Q: What does r2SCAN+rVV10 give for tricarbonyl(trimethylenemethane)ruthenium adsorbed on a full inhibitor layer of butylphosphonic acid (bound by BuPO3H2 + OH* → PC4H10O3* + H2O; 4.7 per nm²), less one molecule per cell, on amorphous Ta2O5 with 4.7 OH per nm² (1.27 nm² cell) (remark: not checked against measurements; one patch of a glass that a learned potential made; the reference layer relaxed to a lower form; the slab has a lower form)?
A: The adsorption energy for molecular (undissociated) adsorption, negative if favourable is -0.67 eV.

Q: What does r2SCAN+rVV10 give for tricarbonyl(trimethylenemethane)ruthenium adsorbed on a full inhibitor layer of HCOOH (bound by HCOOH → CHO2* + ½ H2; 6.7 per nm²) on bare copper(111) (1.48 nm² periodic slab model)?
A: The shortest distance from the molecule's H to an inhibitor's O is 2.41 Å, the height of the precursor Ru atom above the topmost heavy atom of the undisturbed layer is 3.9 Å and the net molecular charge in the adsorbed state (Bader partitioning) is -0.01 e.

Q: What does r2SCAN+rVV10 give for the reaction Hf(NMe2)4 → HfC8H24N4(H)* (in which the surface's O-H bond parts, with what it took from the surface in brackets; Hf(NMe2)4 = tetrakis(dimethylamido)hafnium) at a full inhibitor layer of isopropanol (bound by iPrOH + OH* → C3H7O* + H2O; 5.0 per nm²) on non-crystalline HfO2 with 6.7 surface OH groups per square nanometer (1.19 nm² periodic slab model) (remark: one patch of a glass that a learned potential made)?
A: The Bader net atomic charge of the reacting O at the saddle point is -1.31 e, the Bader net atomic charge of the reacting H at the saddle point is 0.56 e and the Bader net atomic charge of the reacting N at the saddle point is -1.21 e.

Q: What does transition-state theory on r2SCAN+rVV10 give for the reaction Ru(tmm)(CO)3 → Ru(tmm)(CO)2* + CO (Ru(tmm)(CO)3 = tricarbonyl(trimethylenemethane)ruthenium) at a full inhibitor layer of phenol (bound by phenol + OH* → C6H5O* + H2O; 4.1 per nm²), less one molecule per cell, on non-crystalline SiO2 with 4.1 surface OH groups per square nanometer (cell footprint 1.45 nm², gas pressure set to 10 Pa) (remark: not checked against measurements; a product has no bond to the surface, and might desorb; from a constrained structure, not a true saddle; one patch of a glass that a learned potential made; the constraint may raise the top; the slab has a lower form; with estimated vibrations)?
A: The log10(net TOF / s⁻¹) at 150 °C, without competing reactions is -27.8, the log10(net TOF / s⁻¹) at 250 °C, without competing reactions is -22.8 and the log10(net TOF / s⁻¹) at 350 °C, without competing reactions is -19.4.

Task: estimate the optB88-vdW//r2SCAN+rVV10 result for the reaction Ru(chd)(CO)3 → Ru(chd)(CO)2* + CO* (Ru(chd)(CO)3 = tricarbonyl(1,3-cyclohexadiene)ruthenium) at a full inhibitor layer of ethanol (bound by EtOH → C2H5O* + ½ H2; 6.7 per nm²), less one molecule per cell, on bare TiN(100) slab (1.78 nm² periodic slab model) (remark: not checked against measurements; an unconfirmed saddle).
Answer: transition-state energy referenced to the reactants at infinite separation 0.95 eV, transition-state energy relative to the adsorbed state 1.81 eV and change in transition-state energy due to the inhibitor (inhibited − uninhibited, most favorable site on each) 1.70 eV

Task: estimate the RPBE//r2SCAN+rVV10 result for the reaction Hf(NO3)4 → HfN2O7* + NO2* + NO3* (in which further bonds part too) on uncovered cubic TaN(100) in a distorted form (1.54 nm² periodic slab model) (remark: not checked against measurements; a structure isn't fully relaxed; its electronic state is in doubt; other bonds change too; the ideal slab's distortion is peculiar to this cell).
Answer: final-state energy with products adsorbed, relative to reactants at infinite separation -10.39 eV

Q: What does rev-vdW-DF2//r2SCAN+rVV10 give for the reaction Ru(EtCp)2 → Ru(EtCp)* + EtCp* (Ru(EtCp)2 = bis(ethylcyclopentadienyl)ruthenium) at a full inhibitor layer of aniline (bound by aniline → C6H6N* + H*; 2.7 per nm²), less one molecule per cell, on bare a-Al2O3 (1.11 nm² periodic slab model) (remark: not checked against measurements; an unconfirmed saddle; one patch of a glass that a learned potential made)?
A: The transition-state energy referenced to the reactants at infinite separation is 2.97 eV and the change in transition-state energy due to the inhibitor (inhibited − uninhibited, most favorable site on each) is 2.26 eV.

Task: estimate the transition-state theory on optB88-vdW//r2SCAN+rVV10 result for the reaction Ru(EtCp)2 → C14H17Ru* + H* (by C-H scission; Ru(EtCp)2 = bis(ethylcyclopentadienyl)ruthenium) on bare Ir(111) (1.02 nm² cell, gas at 10 Pa) (remark: r2SCAN+rVV10 missed its lab check on sticking probabilities; a higher saddle may lie on the way; crowded by its periodic images; with estimated vibrations).
Answer: log kb (base 10, backward reaction, s⁻¹) at 250 °C 6.4 and log10 of the reaction probability at 250 °C 0.0